Ba2La2Sb3 [I213, no. 199] by a learned potential, quasi-harmonic to first order, on a structure that the potential relaxed and DFT didn't -> average linear thermal expansion coefficient at 300 K (machine-learning potential) 12.5 ppm/°C, average coefficient of linear thermal expansion between 300 and 1000 K from a machine-learned interatomic potential 12.7 ppm/°C, Grüneisen parameter γ at 300 K (MLIP) 1.54, αV KT (300 K, ML potential) 1.79 MPa/K, axial thermal expansivity along a at T = 300 K using a machine-learned force field 12.5 ppm/°C, αb (300 K, MLIP) 12.5 ppm/°C
WO3N2H4 [P3221] by HSE06 -> calculated band-gap energy 4.67 eV
AgTe3 [Im-3m, no. 229] by r²SCAN+rVV10 -> formation energy from the elements -0.02 eV atom⁻¹
BiBr3 [Cmcm, no. 63] by r²SCAN+D4 -> theoretical density 5.28 g/cm^3, energy relative to competing phases 91 meV atom⁻¹ [measured: BiBr3 (P21/c): density 5720 kg/m³ (298 K)]
LiRhS2 [P-3m1] by r²SCAN -> formation energy from the elements -0.97 eV atom⁻¹
BaCaP2 [R-3m, no. 166] by r²SCAN -> atomic volume 29.3 Å3/atom
CaBe2N2 [P-3m1] by r²SCAN -> calculated band-gap energy 2.33 eV
Li4O [R-3m, no. 166] by r²SCAN -> total magnetic moment per atom 0.00 μB per atom
Na7P5O16 [P1, no. 1] by r²SCAN+rVV10 -> low-frequency dielectric constant 5.7
YCl3 [P63/mmc, no. 194] by HSE06+D3 -> calculated minimum direct band gap 4.55 eV, theoretical density 2.63 g/cm^3, energy relative to competing phases 111 meV atom⁻¹ [measured: YCl3 (monoclinic, C2/m): density 2.61 g/cm³ (298 K, X-ray density)]
LaYBr2 [P-3m1, no. 164] by r²SCAN+rVV10 -> total magnetic moment per atom 0.00 μB per atom
SrHgSbH [P4/nmm, no. 129] by r²SCAN -> total magnetic moment per atom 0.00 μB per atom